DFT results

formula & symmetry & system & theory & remark & result \\
\hline
A15 Nb₃Te & - & - & WC & - & DOS near EF (about ±0.4 eV) 0.535 states/eV per atom \\
Y6HfTiO2 & P4/mmm & 1 + 1 superlattice & MACE-MPA-0 (machine-learned potential) & - & shear modulus (VRH average) 37.70 GPa; VRH Young's modulus 97.42 GPa; VRH Poisson's ratio 0.292; longitudinal wave speed cL in a polycrystal 4.685 km s⁻¹; transverse sound velocity vt of the polycrystalline aggregate 2.539 km s⁻¹; Debye temperature derived from elastic moduli 298.9 K \\
MgAgSc₂ & Cmcm & - & r2SCAN meta-GGA & - & DOS near EF (about ±0.4 eV) 0.834 states/eV per atom \\
Hf2C & Fd-3m & - & r2SCAN meta-GGA & - & crystallographic density Dx 12.47 g/cm3; mean NN distance 2.257 Å; a 9.230 Å; mean Hf–neighbor distance (3 nearest neighbors) 2.257 Å \\
CuBaGe₂ & Cmcm & - & r2SCAN meta-GGA & - & DOS near EF (about ±0.4 eV) 0.423 states/eV per atom \\
GdCsSeS & P2/m & 1/1 SL & DFT (PBEsol) & - & mean atomic volume 30.3 Å³ per atom \\
Cu₃Pt & R3̄m & - & PET-OMAD-S (machine-learned potential) & - & mean atomic volume 12.5 Å³ per atom \\
CoRu₂Sc₃ & P4/mmm & - & WC & - & DOS near EF (about ±0.4 eV) 0.807 states/eV per atom \\
SnRh₃ & Pm3̄m & - & DFT (PBEsol) & - & formation enthalpy -0.25 eV per atom \\
Ge₂SnPbC₂ & Imm2 & 1/1 SL & DFT-LDA & doubtful: the cells may differ in a second way, such as a distortion that only some of them made, so their differences needn't come from the stated change & DOS near EF (about ±0.4 eV) 0.276 states/eV per atom \\
ZnMgC & P4/mmm & 2/2 SL & DFT (PBEsol) & doubtful & orientationally averaged electronic relative permittivity εr,∞ 11.82; long-wavelength refractive index n∞ averaged over polarisation directions 3.437 \\
ZrTa2N & P4/nmm & - & DFT-LDA & - & power reflection coefficient at 589 nm 53.38 %; refractive index at a wavelength of 589 nm 2.460; extinction coefficient k at 589 nm 3.022; refractive index at a wavelength of 193 nm 1.583; extinction coefficient k at 193 nm 2.293 \\
MoPd2 & I4/mmm & - & AM05 & - & DOS near EF (about ±0.4 eV) 0.765 states/eV per atom \\
HgGeSe & Pmmn & - & DFT (PBEsol) & - & mean NN distance 2.716 Å; a 3.734 Å; unit-cell parameter b 5.514 Å \\
CoPt₂W & Ama2 & - & HSE06 hybrid DFT & - & calculated E_gap 0.00 eV \\
Ni₆PtPdCo₄ & P3m1 & 1/1 SL & EAM (force field) & - & B0 174 GPa \\
ZnMg₃Se₂S₂ & Cmm2 & 1/1 SL & r2SCAN meta-GGA & - & mean atomic volume 23.5 Å³ per atom \\
CuLiRu₂Sc₄ & P4/mmm & 1/1 SL & r2SCAN meta-GGA & - & formation enthalpy -0.42 eV per atom \\
Ag₂CaSrP₂ & P3̄m1 & - & AM05 & - & calculated E_gap 0.15 eV \\
NbTaY₂O₈ & P2/c & 2/2 SL & r2SCAN meta-GGA & - & hole effective mass (harmonic mean over directions) 1.839 m0; median optical transition energy 8.908 eV \\
Ni₂PdCo & R3̄m & - & SevenNet-l3i5 (machine-learned potential) & - & elastic modulus C44 70.34 GPa; VRH Poisson's ratio 0.365; longitudinal wave speed cL in a polycrystal 6.293 km s⁻¹; transverse sound velocity vt of the polycrystalline aggregate 2.902 km s⁻¹; Debye temperature derived from elastic moduli 424.3 K \\
Pd₂B & I4/mcm & - & SOGGA11 & - & formation enthalpy -0.07 eV per atom \\
Sc3ZnN & Pm-3m & - & optB88-vdW & - & DOS near EF (about ±0.4 eV) 0.884 states/eV per atom \\
AuPtAg₄ & P3̄m1 & 3/3 SL & r2SCAN meta-GGA & - & crystallographic density Dx 13.53 g/cm3; mean NN distance 2.856 Å; a 2.856 Å; c lattice constant 42.95 Å; mean Au–neighbor distance (12 nearest neighbors) 2.898 Å; mean Pt–neighbor distance (12 nearest neighbors) 2.862 Å \\
ZnHf₂ & I4/mmm & - & HSE06 hybrid DFT & - & calculated E_gap 0.00 eV \\
SrBaCs₂Sb₂ & Pmma & 2/2 SL & mBJ & - & electron band mass 1.47 m0 \\
FeScSiSe & C2/m & 2/2 SL & HSE06 hybrid DFT & - & magnetization M 0.65 Bohr magnetons per atom \\
BaAu2AlGa & P21/m & 2 + 2 superlattice & DFT (PBEsol) & - & mean atomic volume 22.1 Å³ per atom \\
Co₃Ir₂ & I4/mmm & - & PET-OMat-S (machine-learned potential) & - & shear modulus (VRH average) 127.9 GPa; VRH Young's modulus 315.0 GPa; elastic modulus C11 389.5 GPa; elastic modulus C12 54.69 GPa; elastic modulus C13 147.3 GPa; elastic modulus C33 282.0 GPa \\
Co₄Si & I4/m & - & DFT (PBEsol) & - & calculated E_gap 0.00 eV \\
Ni₄MoV & Pmmm & 1/1 SL & DFT-LDA & - & DOS near EF (about ±0.4 eV) 0.803 states/eV per atom \\
Pt₃Ni₃Mo₂ & R3̄m & 2/2 SL & PBEsol+DMFT & - & largest persistent d-electron local moment in the paramagnet 0.495 Bohr magnetons; max. d-shell μ_inst 1.867 Bohr magnetons; m*/m_band 1.345 \\